Calculated properties

| compound | space group | system | theory | remark | result |
|---|---|---|---|---|---|
| Ca2MoO5 | C2 | - | GGA-PBEsol | - | cell volume per atom 14.8 Å³/atom |
| Ag7Al3 | #25 | (110) surface plane, 9.4 Å thin film | HSE06 | doubtful: it includes the strain energy of another functional's geometry | E_surf 0.71 J m-2 |
| PtS2 | #227 | - | HSE06 | - | lattice parameter along the a axis 9.984 Å |
| Ti3Mo2Zn | #123 | - | AM05 | - | calculated bandgap energy 0.00 eV |
| HfZrS2Te2 | - | titanium substituting for hafnium in a sheet, substituted fraction x = 1/6 | HSEsol | doubtful: this k-mesh is coarse for a metal | work function 5.07 eV |
| Sc4Co3Ga | #123 | - | r²SCAN | - | DOS within ~0.4 eV of E_F 0.435 states/eV per atom; spin polarization near the Fermi level 9.31 %; maximum spin magnetic moment on a single atom 1.285 Bohr magnetons |
| ordered Cd0.6Hg0.4S | #44 | (010) surface plane, 10.3 Å thin film | Stillinger-Weber (force field) | - | E_surf 0.66 J m-2 |
| TiW | #146 | tantalum substituting for tungsten (12-fold site), substituted fraction x = 1/16 | r²SCAN | - | lattice parameter along the a axis 7.183 Å; c 8.787 Å; average distance from the dopant site to its 12 nearest neighbors 2.867 Å; relative variation of the volume per atom 0.568 % |
| B2 CoFe | #221 | silver substituting for iron, substituted fraction x = 1/16 | GGA-PBEsol | - | ΔE_sub 1.23 eV |
| Zr3TaCr8 | #8 | yttrium substituting for zirconium (next to 12 Cr, 3 Ta and 1 Zr), substituted fraction x = 1/9 | GGA-PBEsol | - | DOS within ~0.4 eV of E_F 0.771 states/eV per atom |
| La2S3 | #12 | (010) surface plane, 18.9 Å thin film | r²SCAN+SOC | doubtful: it includes the strain energy of another functional's geometry | E_surf 0.44 J m-2 |
| YScN2 | I41/amd | (110) surface, 6.6 Å film | HSEsol | - | E_vac − E_CBM 1.61 eV |
| BaMg5Al2 | #71 | strontium substituting for barium, Sr doping level: 25% | HSE06 | - | DOS within ~0.4 eV of E_F 0.348 states/eV per atom |
| GaB2P3 | #44 | (100) surface plane, 6.7 Å thin film | r²SCAN | - | calculated bandgap energy 0.82 eV |
| CaZnGe | #157 | neutral calcium antisite on the germanium site (3-fold site), 27 atoms/cell | HSE12s | - | DOS within ~0.4 eV of E_F 0.217 states/eV per atom |
| Rb2PdHg2Cl8 | #12 | neutral mercury vacancy, 26 atoms/cell | HSE06 | - | calculated largest gap near E_F 2.314 eV; calculated energy of the lowest unoccupied state relative to the highest occupied state 2.314 eV |
| Cs2CuMnCl6 | I4/mmm | (100) surface, 14.4 Å film | GGA-PBEsol | - | E_vac − E_CBM 5.33 eV |
| TaNbWSi6 | #42 | - | optB88-vdW | - | DOS within ~0.2 eV of E_F 0.259 states/eV per atom |
| gamma-TiAl | P4/mmm | K substituting for Ti, 1 in 16 | r²SCAN | - | ΔE_sub 4.62 eV |
| Mn4Fe2PbSi | #115 | - | PET-OMat-S (machine-learned potential) | - | cell volume per atom 12.6 Å³/atom |
| Pt6AuSn | P4/mmm | neutral B interstitial, 32-atom cell | r²SCAN | - | DOS within ~0.4 eV of E_F 0.766 states/eV per atom |
| AuSnSb | #61 | (001) surface plane, 13.1 Å thin film | r²SCAN | - | work function 4.67 eV |
| BaMgAu | #189 | - | HSE06 | - | calculated bandgap energy 0.00 eV |
| Y2Cu2Ga | #65 | - | GGA-PBEsol | - | DOS within ~0.2 eV of E_F 0.704 states/eV per atom; Hill-averaged shear modulus G_H 28.72 GPa; aggregate Young's modulus Y (VRH) 76.99 GPa; VRH Poisson's ratio 0.340; speed of sound (longitudinal, polycrystalline) 4.291 km/s; shear sound speed (polycrystalline) 2.112 km/s |